Calculated properties

B19 TiPd (Pmma) by r2SCAN+rVV10 -> E_f -0.6 eV per atom
CsCl-type TlI (Pm-3m) by vdW-DF3-opt2 -> length of lattice vector a 4.188 Å; vs expt.: a = 4.2 Å (cP2)